Calculated properties

compound	space group	functional	result
C7H13Cl2N3OPt	P-1	HSE06 hybrid DFT	computed bandgap 4.18 eV
Rh2Sb	Pnma, no. 62	r2SCAN meta-GGA	real permittivity ε′ at 633 nm 0.74; optical dielectric constant (imaginary part, 633 nm) 22
RhPt2Zn	Cmmm, no. 65	r2SCAN meta-GGA	mean atomic volume 14.4 Å3/atom
SmGa	Cmcm	r2SCAN meta-GGA	Im ε_inter at ħω = 3 eV 11; Im ε_inter at ħω = 5 eV 12
Mg2NbIn4	I4/mmm, no. 139	r2SCAN meta-GGA	electronic DOS at the Fermi energy 0.46 per eV per atom
La3Rh2	R-3c	r2SCAN meta-GGA	position of the reflectivity dip 480 nm; dip reflectivity R_dip 46 %
MnAmS3	Pnma, no. 62	r2SCAN meta-GGA	ω_p 1.18 eV; root mean square (RMS) electron velocity on the Fermi surface 1.46 ×10⁵ m/s; λ × ρ_0 56.7 ×10⁻¹⁶ Ω m²; smallest intraband plasma frequency 1.13 eV; maximum plasma energy ħω_p 1.20 eV; resistivity × MFP along the best axis 52.7 ×10⁻¹⁶ Ω m²
C8H22CeCl3O3	P-1, no. 2	r²SCAN+rVV10	magnetic moment per atom 0.03 μB per atom